Compound  Space group  Case  Functional  Remark  Result  experiment
a-Al₂O₃ (7.2 OH/nm²)  -  reaction O-H* + SiMe(NMe2)3 → O-SiMe(NMe2)2* + HNMe2 (SiMe(NMe2)3 = tris(dimethylamino)(methyl)silane), in-plane cell area 1.11 nm²  optB88-vdW//r2SCAN+rVV10  not checked against measurements; one patch of a glass that a learned potential made; the slab has a lower form  ΔE_rxn (separated reactants → separated products) -1.22 eV  -
a-InGaZnO₄ (6.9 OH/nm²)  -  O atom (bonded to C; accepting an H bond from O) of intact adsorbed CO2, adsorption density 0.86 nm⁻²  HSE06 ΔSCF on r2SCAN+rVV10 geometries  not checked against measurements; one small patch, and a learned potential made the glass; the surface is metastable, as it has a lower form; at best metastable, as a reacted form is lower; a bond of the surface opens  O 1s binding energy shift relative to O bonded to C in gas-phase CO₂ -5.26 eV  -
In-Ga-Zn oxide (amorphous, 5:1:3 metal atomic ratio)  -  O atom (neighbours Zn at 1.96 Å (which has 4 O), In at 2.17 Å (6 O), In at 2.26 Å (6 O), In at 2.28 Å (6 O)), no defects, quench #1, broadening = 1 eV, energy calibrated to expt. ZnO peak  LAK with a full core hole on r2SCAN geometries  not checked against measurements; a learned potential made the glass  σ_peak (O K-edge absorption, 1st of 3 peaks) 1.35 Mb; O K-edge XAS intensity at the top of peak 2 of 3 (as a cross section) 0.61 Mb; absolute height of the 3rd of 3 oxygen K-edge absorption peaks 0.57 Mb  -
cadmoselite (CdSe)  -  Sn-for-Cd substitution (Sn_{Cd})  DFT-HSE06  a charge may not be stable  ZPL (h⁺ capture at q = +1) 1.03 eV; Franck-Condon shift d_FC for capture of a hole by a center of charge +1 0.48 eV; mean phonon energy ħω for hole capture at q = +1 20 meV; lower bound on the electron–phonon coupling strength (Huang–Rhys S) for hole capture at defect charge +1 23.4; classical barrier ΔE_b for non-radiative hole capture in the +1 charge state 0.16 eV; emission maximum assuming radiative hole capture by a center of charge +1 0.55 eV  -
diamond cubic Si  Fd3̄m  interstitial Nb (Nbᵢ), lowest-energy structure taken separately for each charge  DFT-HSE06  the spin is unsure  (+1/0) donor level above the valence band 0.58 eV; pressure derivative of the (+1/0) level position above the valence-band maximum -16 meV/GPa; pressure coefficient of E_C − ε(+1/0) -2 meV/GPa  Si (Fd-3m): defect level above the valence band 0.62 eV (for Nb, donor, interstitial)
HfF₄ (amorphous)  -  reaction Hf* + 4 F* + 2 Hacac(g) → Hf vacancy + HfF2(acac)2(g) + 2 HF(g) at a top Hf atom (originally bonded to 6 F), 1.39 nm² slab cell  rev-vdW-DF2//r2SCAN+rVV10  r2SCAN+rVV10 missed its lab check on which materials etch; one site of one small amorphous model  overall reaction energy per atom removed 1.88 eV  -
one F-for-Si substitution 1.5 Å deep in IrSi(011) with Si termination  -  c > a > b cell setting  BEEF-vdW on rescaled rev-vdW-DF2 geometries  the same calculation in rev-vdW-DF2 missed its lab check on pure metals; metastable, as a structure with a displaced host atom lies over 1 eV lower  F_Si defect formation energy with chemical potentials fixed by gas-phase HF minus ½ H₂ for F and the elemental solid for Si 4.05 eV; energy of the impurity at this site relative to the same kind of site 4.5 Å deep (negative means more stable here) -0.19 eV  -
[Cu(H₂NSO₃)(H₂O)₃] in water  -  roughly tetrahedral, singlet, ligand bound by 1 amide N; ligand, in any protonation state: sulfamate  B3LYP-D4/C-PCM with no outer waters  -  bond length from Cu to the ligand's amide N 2.032 Å; minimum Cu–O(H2O) bond distance 2.045 angstrom; longest Cu–O(aqua) distance 2.314 angstrom  -